DFT results

* L12 TiPd3, uniaxially strained by +3% along [111]: HSE06 hybrid DFT calculated band gap 0.0 eV
* tantalum nitride Ta4N3 (I4/mmm, no. 139), uniaxial strain ∥ [001]: +2.4%, transverse dimensions constant: TM density of states within about 0.2 eV of the Fermi level 0.300 states/eV per atom
* calcium indium lithium sulfide CaInLiS3 (C2/m, no. 12): DFT (PBEsol) volume 20 Å³/atom
* VCr3B2 (Fmm2), +0.8% uniaxial strain along [001]: vdW-DF3-opt2 volume 10 Å³/atom
* Ti6CSb2 (P-62m, no. 189): vdW-DF-C09 (remark: doubtful: it includes the strain energy of another functional's geometry) formation energy -0.5 eV/atom
* GaAl3 intermetallic (Cmmm, no. 65): DFT (PBEsol) formation energy 0.0 eV/atom
* sodium silver chloride NaAgCl2 (P-4m2, no. 115): DFT (PBEsol) highest zone-centre vibration of the computed cell 216.7 cm⁻¹
* AlNiF6 (R-3), on the lattice of CrNiF6: rMS-RPBEl density of states within about 0.2 eV of the Fermi level 0.636 states/eV per atom, spin polarisation near the Fermi level 100 %, largest spin moment on one atom 0.971 μB
* B3As2N (Cmc21): DFT (PBEsol) bulk modulus 187 GPa
* strontium aluminum sulfide SrAl2S4 (I422, no. 97): DFT-LDA (remark: doubtful) hole mass (harmonic mean over directions) 1.278 m_e
* cesium erbium sulfide CsErS2 (R-3m, no. 166): WC largest spin moment on one atom 2.710 μB
* CsTaOBrCl3 (P1, no. 1): r2SCAN meta-GGA formation energy -2.1 eV/atom